Simulation summary

Task: estimate the r2SCAN+rVV10 result for Al₂NAs in R3m.
Answer: density of states N(E) averaged over approximately E_F ± 0.2 eV 0.128 states/eV per atom